* Mo0.5W0.5Se2 on WTeS: r²SCAN+rVV10 with HSE06 band edges conduction-band edge of the top layer above that of the bottom layer 0.687 eV
* BaSrTi2O6(100) [perovskite (110)] on a LaTaO4(100) substrate: r²SCAN+rVV10 with HSE06 band edges valence-band edge of the film above that of the substrate 0.38 eV, conduction-band edge of the film above that of the substrate -1.31 eV
* P-4m2 HgCdTe2(100) [zincblende (110)] on P-4m2 InGaSb2(100) [zincblende (110)], fit 3: HSE06 hybrid DFT (remark: not checked against measurements) valence-band edge of the film above that of the substrate -0.61 eV, conduction-band edge of the film above that of the substrate -0.27 eV
* Cr(110)/TiO2(101) (anatase structure) interface: r²SCAN+rVV10 interfacial distance 1.51 Å
* Ti2AlN(0001) on LaInO3(110): r²SCAN+rVV10 shortest interatomic distance across the interface 1.98 Å, interfacial dipole 1.36 eV
* LaOCl(001) on WSi2(101): r²SCAN+rVV10 (remark: this method missed its lab check) total (electronic + ionic) out-of-plane dielectric constant of the film 10.5
* Rh(111)/SnO(001) (litharge structure) interface: r²SCAN+rVV10 with HSE06 band edges electron Schottky barrier 0.09 eV
* AlxGa1−xAs (x = 0.8125)–AlP1−xSbx (x = 0.125) heterointerface, strained to AlAs (001): HSE06 with spin–orbit coupling conduction-band edge of the second layer above that of the first layer -0.458 eV, valence-band edge of the first layer above that of the second layer 0.058 eV, calculated bandgap of the first layer 1.980 eV, calculated bandgap of the second layer 1.581 eV
* Ti2GaC(0001) on NdScO3(100): r²SCAN+rVV10 shortest interatomic distance across the interface 1.95 Å, interfacial dipole 2.56 eV
* Si(110) covered by AuSb2: r²SCAN with HSE06 band edges (remark: this method failed its lab check) electron Schottky barrier 0.70 eV, hole Schottky barrier 0.42 eV
* CuPd(110) on LiTaO3(10−10) (lithium niobate structure): r²SCAN+rVV10 interfacial distance 1.97 Å
* Ca3W/a-HfO2 stack: r2SCAN meta-GGA (remark: a learned potential made the glass; this method failed a lab check: effective work function on HfO₂) effective work function of the metal on the dielectric 3.215 eV